According to r2SCAN+rVV10 with HSE06 band edges, a substitutional O impurity at the Se site in CsTeSe3 (No. 14) (4e (0.12, 0.6, 0.47), under optimal growth conditions for forming this defect) (remark: further charges may be stable) has a formation energy with Fermi level at valence band top (charge +2) of 2.10 eV, a formation energy with Fermi level at valence band top (charge +1) of 1.99 eV, a formation energy with Fermi level at valence band top (charge 0) of 1.13 eV and a formation energy with Fermi level at valence band top (charge -2) of 2.60 eV.

According to r2SCAN+rVV10, a neutral missing Mo atom in 2H-molybdenum(IV) selenide (Mo-rich chemical potentials) has a defect formation energy of 6.01 eV.